Calculated properties

Co(0001) with its terrace covered by 1.2 Cl per nm², etch step *Co + *Cl → CoCl(g) (the Co is an adatom, and takes Cl from the terrace), 0.84 nm² cell / r²SCAN+rVV10 / interatomic Co-Cl distance in the activated complex (bond made by the reaction) 2.35 Å / Co-Cl distance at the transition state, a bond that the reaction breaks, shorter of two 2.52 Å / Co-Cl distance at the transition state, a bond that the reaction breaks, longer of two 3.17 Å / lower limit of the imaginary vibrational frequency at the transition state 43 cm^-1